Simulation summary

orthorhombic Fe1 Fr2 S2 (No. 72) was studied in r²SCAN+rVV10, where its calculated energy gap equals 1.0 eV.

Within GW (G0W0 from r²SCAN), NaCl-type LiH is found to have a calculated energy gap of 5.5 eV.

Within r²SCAN, orthorhombic Au1 In5 Sc6 (No. 65) is found to have a calculated energy gap of 0.0 eV.

Within HSE, monoclinic C14H10Li2O6 (No. 14) is found to have a calculated energy gap of 1.8 eV.